r2SCAN gives ordered Hf0.9Zr0.1 in P-6m2 (remark: doubtful: it includes the strain energy of another functional's geometry) a heat of formation of 0.01 eV/atom.

PBE+D3(BJ) gives tetragonal germanium oxide (Pnnm starting model) (remark: doubtful: it includes the strain energy of another functional's geometry) a heat of formation of -1.69 eV/atom. When it is measured, the formation enthalpy is -580 kJ/mol, or -2 eV/atom (α, tetragonal).

r2SCAN gives mercuric sulfide in P63mc a heat of formation of -0.23 eV/atom. In the lab, HgS (α (cinnabar), P3121) shows a formation enthalpy of -58.2 kJ/mol (298 K).

PBE predicts that P2WO8 in Pnnm has a heat of formation of -2.03 eV/atom.

SevenNet-l3i5 (machine-learned potential) gives MgRuP2 in R3m a heat of formation of -0.15 eV/atom.

PBEsol gives NaCl-type aluminium arsenide a heat of formation of -0.24 eV/atom. In the lab, AlAs (F-43m) shows a formation enthalpy of -116.3 kJ/mol, or -0.6027 eV/atom (298.15 K).

PBEsol predicts that CoAg in P-6m2 has a heat of formation of 0.47 eV/atom.

LDA gives GeSi5 in P3m1 a heat of formation of 0.01 eV/atom.

LAK predicts that BaCaTi2O6 in Cmcm has a heat of formation of -3.42 eV/atom.

PBE+U predicts that Li2MgCr3O8 in R-3m has a heat of formation of -2.30 eV/atom.

PBEsol gives Ag3CuS2 in Ibam a heat of formation of -0.03 eV/atom.

TPSS predicts that RbHgBr3 in Pm-3m has a heat of formation of -1.04 eV/atom.

PET-OMAD-S (machine-learned potential) predicts that ordered InBr0.5I0.5 in Cm has a heat of formation of -0.63 eV/atom.

PBEsol gives HfZrSO in P3m1 a heat of formation of -1.99 eV/atom.

SCAN gives BaPbSn2O6 in P4/mmm (remark: doubtful: it includes the strain energy of another functional's geometry) a heat of formation of -2.00 eV/atom.

r2SCAN predicts that thallium monosulfide in I4/mcm has a heat of formation of -0.15 eV/atom.

PET-MAD-S 1.6+D3(BJ) (machine-learned potential) gives ordered SnSe1.25S0.75 in Cm (58% unlike-species pairs, Cm ordering) a heat of formation of -0.49 eV/atom.

PET-MAD-S 1.6 (machine-learned potential) gives ordered Ta0.6Nb0.4Ru in P4/mmm (remark: doubtful: it relaxed to a cell whose proportions differ from the given one's by over 8%) a heat of formation of -0.31 eV/atom.

PBE predicts that MnHfSi in P63/mmc (remark: doubtful: it includes the strain energy of another functional's geometry) has a heat of formation of -0.39 eV/atom.

PET-OMat-S (machine-learned potential) gives ordered Ga0.6Al0.4P in R3m a heat of formation of -0.50 eV/atom.

PBE predicts that ZrWO5 in I4mm (remark: doubtful: it includes the strain energy of another functional's geometry) has a heat of formation of -2.63 eV/atom.

SCAN gives In2Ga2SbBi3 in Pm (remark: doubtful: it includes the strain energy of another functional's geometry) a heat of formation of 0.07 eV/atom.

PET-OMAD-S+D3(BJ) (machine-learned potential) predicts that ordered InSb0.5As0.5 in Pmm2 has a heat of formation of -0.04 eV/atom.

PBE predicts that Na2Be3S4 in P-6m2 has a heat of formation of -0.92 eV/atom.

PBEsol gives Ge3Si3N8 in P-6 (remark: doubtful: it includes the strain energy of another functional's geometry) a heat of formation of -0.71 eV/atom.

PBEsol predicts that a two-dimensional structure of SnTa2S4Se2 has a heat of formation of -0.72 eV/atom.

PET-OMAD-S (machine-learned potential) predicts that ordered InP0.6As0.4 in I-4m2 has a heat of formation of -0.20 eV/atom.

PBEsol gives K2HCl in P4/mbm (remark: doubtful: it includes the strain energy of another functional's geometry) a heat of formation of -1.03 eV/atom.

PBE+D3(BJ) gives ordered MoS1.5Se0.5 in R3m a heat of formation of -0.92 eV/atom.

MACE-MPA-0 (machine-learned potential) predicts that ordered In0.75Ga0.25Se in I-42m has a heat of formation of -0.48 eV/atom.

PBE+D3(BJ) gives Sn2SSe2Te in P-3m1 a heat of formation of -0.17 eV/atom.

PET-OMAD-S (machine-learned potential) predicts that SrCaSbI in Pmmm has a heat of formation of -1.29 eV/atom.